Simulation summary

HSE predicts that Cu(Si) in sinoite (disilicon dinitride oxide) (charge -1, spin 1, about C1 symmetry, nucleus: N with 2 Si at 1.69 Å and 1 Cu at 1.89 Å, 1.89 Å from the atom with the most spin) has a p-orbital spin population in the atom's PAW sphere of 0.218 electrons. HSE gives F(O)–F(i) in IGZO in P2/m (Ga and Zn ordered in rows, charge +1, spin 1/2, on the O site with 2 Ga and 2 Zn at a mean 1.99 Å, about C1 symmetry, nucleus: O with 1 Ga at 1.90 Å and 2 Zn at 2.00 to 2.02 Å, 2.29 Å from the atom with the most spin) a p-orbital spin population in the atom's PAW sphere of 0.393 electrons.